Simulation summary

Formula, Space group, Case, Method, Remark, Result
Cs2Cd3S4 (100) surface, "Pnma, No. 62", -, r²SCAN+rVV10, may be polar, surface energy 0.59 J/m²
ScAl2Te4, "P6_3mc, No. 186", -, rev-vdW-DF2, -, density 4.70 g/cm³; energy above competing phases 71 meV/atom; states at Fermi level 0.46 per eV per atom
Hf2O3S, P21/c, -, HSE06, -, calculated band gap 3.11 eV
Ca7Zn8NiO16, "Pmn2_1, No. 31", NM calculation, r²SCANh, -, volume 11.7 Å³ per atom
Ti19Ge2S36, P-3m1, -, r2SCAN, the magnetic order is undecided, largest atomic moment 0.18 μB; magnetisation 0.01 T; size of the spin polarisation at Fermi level 2 %
ZrCu, "Cmcm, No. 63", -, r2SCAN, -, formation energy -0.13 eV per atom
IrPtSn4, "P4/mmm, No. 123", -, RPBE, on (101), potential of zero charge in RPBE -0.59 V; double layer's capacitance in RPBE 16.1 μF/cm²
NdTaO4, "P2, No. 3", -, "a learned potential, on slabs that it relaxed and DFT didn't", -, "mean surface energy of the equilibrium shape, from slabs that a learned potential relaxed and DFT didn't 1.01 J/m²; share of the equilibrium shape on its main form of face, from slabs that a learned potential relaxed and DFT didn't 40 %; flatness of the equilibrium shape, from slabs that a learned potential relaxed and DFT didn't 1.1; elongation of the equilibrium shape, from slabs that a learned potential relaxed and DFT didn't 1.14; sphericity of the equilibrium shape, from slabs that a learned potential relaxed and DFT didn't 0.88"
AcSCl (121) surface, "Pbca, No. 61", -, r²SCAN+rVV10, -, surface energy 0.52 J/m²
CaAl2ThO6, "P2_1/m, No. 11", -, r2SCAN, -, hole self-trapping energy 0.43 eV; depth of the self-trapped hole's level 1.38 eV
Sr4As2O, I4/mmm, -, HSE06, -, calculated least direct gap 1.91 eV; calculated band gap with spin-orbit coupling 1.76 eV
CuCd2AlTe4, "I-42m, No. 121", hydrogen interstitial, "the study of a defect (r²SCAN, against HSE06's band edges)", -, "defect's formation energy in mid-gap, under the growth that favours it 1.87 eV"
CoMnO2, "R-3m, No. 166", -, r2SCAN, -, bulk modulus 181 GPa
NaMgSiTeSe2, C2/m, -, HSE06, -, calculated band gap 3.07 eV
HgPd2Te6, "R-3, No. 148", -, r²SCAN+rVV10, -, calculated band gap 0.00 eV
BSF, "P-3m1, No. 164", -, optB86b-vdW, -, magnetic moment 0.00 μB per atom